Calculated properties

According to r²SCAN, Fe hopping between interstitial positions in alpha-quartz GeO2 (path: the lowest for long-range travel along one line, charge +2) (remark: a rival form or path lies close; the supercell may bias an open shell's anisotropy; not checked against measurements) has a lowest principal value of the saddle's elastic dipole less the ground state's orientation average (positive if it expands the crystal) of -1.2 eV, a middle principal value of the saddle's elastic dipole less the ground state's orientation average (positive if it expands the crystal) of -0.7 eV and a highest principal value of the saddle's elastic dipole less the ground state's orientation average (positive if it expands the crystal) of 5.2 eV.